Simulation summary

Q: What does r2SCAN+rVV10 give for yttrium-doped wurtzite Al0.67Sc0.33N (8.33% of cation sites) ((0001) film, -2% biaxial strain, Al28Sc16Y4N48 SQS cell, homogeneous polarization switching via the h-BN-like structure)?
A: The transition-state cell volume normalised by the number of cation sites is 20.96 Å3, the c/a ratio at the transition state is 1.397 and the theoretical VBM–CBM gap (at the transition state) is 1.4 eV.

Task: estimate the r2SCAN+rVV10 result for P42/nmc tetragonal Hf0.5Zr0.5O2, Al on 6.25% of cation sites, compensating O vacancies on 1.56% of O sites (-2% biaxial strain relative to the polar phase's (111) plane, lowest-energy orientation for this phase, one Hf15Zr15Al2O63 SQS cell) (remark: the tetragonal cell is distorted, and is tetragonal only on average).
Answer: volume per cation site 33.36 Å3 and average in-plane normal stress, (σ1 + σ2)/2, tension positive 0.5 GPa

Task: estimate the r2SCAN+rVV10 result for the antipolar Pbca phase of HfO2 with 25% Ge substitution on the cation sublattice (cell and ions relaxed to zero stress, single Hf24Ge8O64 SQS cell).
Answer: volume per cation site 32.08 Å3

Task: estimate the r2SCAN+rVV10 result for Pca2₁ ZrO2 ((001) film, -2% biaxial strain, homogeneous switching via Pbcm with O crossing the cation planes).
Answer: transition-state cell volume normalised by the number of cation sites 32.55 Å3 and theoretical VBM–CBM gap (at the transition state) 4.4 eV

Q: What does r2SCAN+rVV10 give for polar orthorhombic (Pca21) HfO2 with Sc on 12.5% of the cation sites and F on 6.25% of the anion sites (stress-free, one quasi-random Hf28Sc4O60F4 cell)?
A: The volume per cation site is 33.15 Å3 and the ⟨δ_polar⟩ of the anions from fluorite sites is 0.284 angstrom.

Task: estimate the r2SCAN+rVV10 result for antimony-doped wurtzite GaN (8.33% of cation sites) (cell and ions relaxed to zero stress, single Ga44Sb4N48 SQS cell).
Answer: volume per cation site 23.48 Å3, unit-cell c/a ratio 1.629 and average internal parameter u 0.3767

Q: What does r2SCAN+rVV10 give for wurtzite GaN with Lu on 41.7% of the cation sites (stress-free, one quasi-random Ga28Lu20N48 cell, lowest unconstrained path found for polarization reversal in 48 formula units)?
A: The transition-state cell volume normalised by the number of cation sites is 26.70 Å3, the c/a ratio at the transition state is 1.520 and the theoretical VBM–CBM gap (at the transition state) is 1.9 eV.

Q: What does r2SCAN+rVV10 give for silicon-doped HfO2 in the polar Pca2_1 phase, Si on 6.25% of cation sites (ε = -1% (biaxial), (001) film, Hf30Si2O64 SQS supercell, uniform P reversal, spacer and polar layers trading places)?
A: The transition-state cell volume normalised by the number of cation sites is 32.55 Å3 and the theoretical VBM–CBM gap (at the transition state) is 5.1 eV.

Task: estimate the r2SCAN+rVV10 result for polar orthorhombic (Pca21) Hf0.5Zr0.5O2 with La on 6.25% of the cation sites, Ge on 3.12% of the cation sites and compensating vacancies on 1.56% of the O sites (stress-free, one quasi-random Zr15Hf14La2GeO63 cell, lowest unconstrained path found for polarization reversal in 32 formula units).
Answer: transition-state cell volume normalised by the number of cation sites 34.17 Å3 and theoretical VBM–CBM gap (at the transition state) 4.3 eV

Q: What does r2SCAN+rVV10 give for the tetragonal polymorph of HfO2 (P42/nmc) with 6.25% of its cation sites taken by La and 6.25% by Nb (cell and ions relaxed to zero stress, single Hf28La2Nb2O64 SQS cell) (remark: the tetragonal cell is distorted, and is tetragonal only on average)?
A: The volume per cation site is 33.78 Å3.

Q: What does r2SCAN+rVV10 give for the polar Pca2₁ phase of HfO2 with 6.25 cat.% Co and compensating vacancies on 3.12% of O sites (no applied stress, one quasirandom Hf30Co2O62 supercell, single-domain homogeneous reversal by way of the T phase (P4_2/nmc))?
A: The transition-state cell volume normalised by the number of cation sites is 32.97 Å3 and the theoretical VBM–CBM gap (at the transition state) is 2.3 eV.

Q: What does r2SCAN+rVV10 give for aluminum-doped wurtzite Ga0.75Sc0.25N (16.7% of cation sites) (zero stress, single Ga28Sc12Al8N48 SQS, lowest-energy unconstrained switching path found, 48 f.u. reversed)?
A: The transition-state cell volume normalised by the number of cation sites is 24.08 Å3, the c/a ratio at the transition state is 1.585 and the theoretical VBM–CBM gap (at the transition state) is 2.8 eV.